Computed values

α-divanadium pentoxide (100) surface, slab thickness = 8.8 Å | DFT-LDA (remark: doubtful: it includes the strain energy of another functional's geometry) | specific surface energy: 0.92 J/m^2
BCo2Ni (C2), copper atom occupying a nickel lattice site, substituted fraction x = 1/8 | DFT (PBEsol) | substitutional energy: 0.55 eV
La3O6Sc (Amm2), nitrogen atom occupying an oxygen lattice site (next to 2 Sc), substituted fraction x = 1/18 | r2SCAN+D3(BJ)-ATM | total magnetization of the cell: 1 μB | maximum local spin moment: 0.692 μB
B2Ga3P3Sb2 (11-20) surface (R3m), slab thickness = 5.6 Å | DFT (r2SCAN) | specific surface energy: 0.59 J/m^2
Cu4Mg3Zr (R-3m) | MACE-MPA-0 (machine-learned potential) (remark: without LO-TO splitting) | ω_max(Γ): 254 1/cm
Al2As5BGa2 (11-20) surface (R3m), slab thickness = 7.8 Å | OFR2 | E_vac − E_VBM: 5.17 eV
GaIr2Ni5 (110) surface (Fmmm), slab thickness = 8.3 Å | hybrid DFT (HSE06) | workfunction: 5.06 eV
KO6RuTe (P312) | SevenNet-0 (machine-learned potential) (remark: not the ground state) | bulk modulus B: 45 GPa
NaO8Rb3W2 (P-3m1), hydrogen atom occupying an oxygen lattice site (2-fold site), substituted fraction x = 1/16 | hybrid DFT (HSE06) (remark: doubtful: it includes the strain energy of another functional's geometry) | substitutional energy: 4.93 eV
La2O (P4/mmm), (110) surface, 5.1 Å film | r2SCAN+SOC (remark: doubtful: it includes the strain energy of another functional's geometry) | specific surface energy: 0.70 J/m^2
AlCuLaSi2 (I-4m2), neutral aluminum-site vacancy, 25-atom host supercell, chemical potentials taken from the elemental phases | PET-OMat-S (machine-learned potential) | formation enthalpy: 0.28 eV
AlTa6Ti8 (R-3) | PET-MAD-S 1.6 (machine-learned potential) | G_Hill: 41.59 GPa | E_Hill: 112.6 GPa | second-order elastic constant C11: 196.4 GPa | second-order elastic constant C12: 109.0 GPa | second-order elastic constant C13: 86.41 GPa | second-order elastic constant C33: 200.8 GPa
molybdenum(IV) telluride, free-standing 2D crystal | LAK | electron affinity χ: 3.81 eV
Sc3CuO (Cmcm), (110) surface, 9.4 Å film | DFT (PBEsol) | specific surface energy: 1.54 J/m^2
Al5As5InSb (Cm) | DFT (r2SCAN) | lattice parameter a: 15.31 Å | lattice parameter b: 4.114 Å | unit-cell edge length c: 9.821 Å
Mo4Co3NiGe4 (Pm) | DFT (r2SCAN) | atomic volume: 13.2 Å^3/atom
F6GeTe2Zn3 (C2), neutral interstitial fluorine, calculated in a cell of 36 atoms | hybrid DFT (HSE06) | computed maximum gap around the Fermi energy: 1.838 eV | computed highest occupied to lowest unoccupied eigenvalue gap: 1.838 eV | total magnetization of the cell: 1 μB | maximum local spin moment: 0.482 μB
copper germanium telluride (010) surface (Imm2), slab thickness = 18.8 Å | GAM (remark: doubtful: it includes the strain energy of another functional's geometry) | specific surface energy: 0.17 J/m^2
ZrNb2Mo (P4/mmm), (110) surface, 9.1 Å film | hybrid DFT (HSE06) | density of electronic states g(E) within roughly 0.2 eV on either side of the Fermi level: 0.682 states/eV per atom
YAlO3 (Pnma) | hybrid DFT (HSE06) | lattice parameter a: 5.328 Å | lattice parameter b: 7.360 Å | unit-cell edge length c: 5.166 Å; vs lab value: a = 3.68 Å (perovskite, cubic or pseudocubic cell, on the paper's own axes)
AlBN2 (100) surface (P-4m2), slab thickness = 7.0 Å | hybrid DFT (HSE06) | mean nearest-neighbour (NN) spacing: 1.647 Å | height difference between the highest and lowest nuclei in the film: 5.920 Å | minimum nearest-neighbour distance: 1.489 Å
Ca3Ge2In3Rh, slab model of the (10-10) surface, ≈13-Å-thick layer, indices in the ordered crystal's lattice basis | DFT (PBEsol) | density of electronic states g(E) within roughly 0.2 eV on either side of the Fermi level: 0.658 states/eV per atom
BaN2Zr (100) surface (P4/nmm), slab thickness = 6.2 Å | DFT (PBEsol) | E_vac − E_VBM: 2.71 eV
Ag2As6SiSn3 (P1) | hybrid DFT (HSE06) (remark: doubtful: it includes the strain energy of another functional's geometry) | excess enthalpy over a mechanical mixture of Cc AgSn2As3 and Cc AgSi2As3: 9.623 meV per atom
BiTa5 (P2/m) | HISS | density of electronic states g(E) within roughly 0.4 eV on either side of the Fermi level: 0.479 states/eV per atom
AsSSe2Tl3 (Cm) | PET-OMAD-S (machine-learned potential) | atomic volume: 27.0 Å^3/atom
C3MoTi3 (Cmcm) | DFT (r2SCAN) | lattice parameter a: 8.650 Å | lattice parameter b: 8.427 Å | unit-cell edge length c: 4.322 Å | ρ: 5.810 g/cm^3 | mean nearest-neighbour (NN) spacing: 2.093 Å | minimum nearest-neighbour distance: 2.061 Å
B2F8V (C2/m), neutral boron-site vacancy, calculated in a cell of 33 atoms | r2SCAN+rVV10 | total magnetization of the cell: 6 μB | maximum local spin moment: 2.264 μB
Ti3Zr2C2N3 (C2/m) | DFT (r2SCAN) | ΔHf: -1.60 eV/atom
HfSn4Ti6 (10-11) surface (R-3m), slab thickness = 14.3 Å | hybrid DFT (HSE06) | workfunction: 3.76 eV
MgNi4As2 (P42/mnm), (001) surface, 9.1 Å film | DFT (r2SCAN) | specific surface energy: 1.51 J/m^2
WC-type tungsten mononitride, strontium atom occupying a tungsten lattice site, substituted fraction x = 1/18 | DFT (PBEsol) | density of electronic states g(E) within roughly 0.4 eV on either side of the Fermi level: 0.398 states/eV per atom